DFT results

crystal  symmetry  theory  result
MgHf5Zn6 intermetallic  No. 71  r²SCAN  imaginary dielectric function ε_2 (interband only) at 3 eV 15; imaginary dielectric function ε_2 (interband only) at 5 eV 6.3
LaRh2As2  C2/m  r²SCAN  ħω_p 3.81 eV; RMS Fermi velocity 5.03 ×10⁵ m/s; λ × ρ_0 17.9 ×10⁻¹⁶ Ω m²; minimum plasma frequency 3.40 eV; ħω_p (max) 4.43 eV; ρλ along the most favorable axis 13.8 ×10⁻¹⁶ Ω m²